| formula | symmetry | system | method | remark | result |
|---|---|---|---|---|---|
| thallium tin chloride TlSnCl$_{3}$ | P$\bar{1}$ | Sn-site Ga, 1/6 substitution | DFT (LDA) | - | total magnetic moment per cell 0.999 μ_B; maximum local spin moment 0.339 μ_B |
| Cd$_{3}$S$_{5}$SeZn$_{3}$ | P1 | neutral Zn-site vacancy (site 1 of 3), 24-atom simulation cell | DFT-PBEsol | doubtful: it relaxed to a cell whose proportions differ from the given one's by over 8% | theoretical widest gap in the density of states around E$_{F}$ 1.272 eV; theoretical HOMO-LUMO gap 0.000 eV |
| Sn3Ge2Si7 | Cm | - | DFT-PBEsol | - | avg. distance from Ge to its 4 NNs 2.436 angstrom |
| zirconium palladium bismuth antimonide Zr$_{4}$Pd$_{2}$Bi$_{5}$Sb | Fmm2 | - | PET-OMat-S (machine-learned potential) | - | compression modulus 91 GPa |
| Cu$_{4}$Hg$_{2}$S$_{3}$Si$_{2}$Te$_{5}$ | P1 | - | TASK | - | theoretical E$_{g}$ 0.9 eV |
| NiAs-type STi | - | - | HSEsol | - | near-Fermi-level density of states (DOS, window half-width ≈ 0.4 eV) 0.354 states/eV per atom |
| strontium iridium copper silicide Sr$_{2}$Ir$_{2}$CuSi$_{3}$ | Amm2 | (010) surface, 4.2 Å thick | DFT (r2SCAN) | - | surface formation energy 1.3 J/m^2 |
| LiO2 | Pbca | (001) surface, 7.4 Å film | SCAN | doubtful: it includes the strain energy of another functional's geometry | surface formation energy 0.4 J/m^2 |
| strontium copper oxide Sr$_{2}$CuO$_{3}$ | Immm | Sr-site Ag, 1/10 substitution | hybrid DFT (HSE06) | - | near-Fermi-level density of states (DOS, window half-width ≈ 0.4 eV) 0.066 states/eV per atom |
| Au$_{4}$Br$_{3}$F | Cmm2 | Au-site Zn (next to 2 Br), 1/16 substitution | r2SCAN+rVV10 | - | theoretical widest gap in the density of states around E$_{F}$ 0.943 eV; theoretical HOMO-LUMO gap 0.000 eV |
| magnesium mercury zinc selenide MgHg$_{2}$Zn$_{2}$Se$_{5}$ | I$\bar{4}$m2 | - | hybrid DFT (HSE06) | - | theoretical direct band gap 1.330 eV |
| Ti2Nb2CN3 | P4mm | (110) surface, 8.7 Å film | hybrid DFT (HSE06) | - | theoretical E$_{g}$ 0.0 eV |
| CaY4Pt5 | P4/mmm | (101) surface, 6.8 Å film | DFT (r2SCAN) | - | theoretical E$_{g}$ 0.0 eV |
| intermetallic TaCo$_{5}$ | Cmmm | (100) surface, 5.3 Å thick | DFT (r2SCAN) | - | average distance from each atom to its closest neighbor 2.464 angstrom; extent of the slab's atomic coordinates along the surface normal 3.765 angstrom; shortest nearest-neighbor distance 2.373 angstrom |
| C$_{3}$Ge$_{7}$Si$_{4}$ | Cm | C-site Sn (site 1 of 3), 1/9 substitution | GFN1-xTB (tight binding) | - | near-Fermi-level density of states (DOS, window half-width ≈ 0.4 eV) 0.120 states/eV per atom |
| Z phase (CrNNb) | - | - | vdW-DF2 | - | near-Fermi-level density of states (DOS, window half-width ≈ 0.4 eV) 0.401 states/eV per atom |